Calculated properties

Formula & Space group & System & Method & Calculated smallest direct gap [eV] \\
\hline
Ge$_{3}$Si$_{2}$Sn & I-4m2, #119 & +1% (001) biaxial strain & HSE & 0.778 \\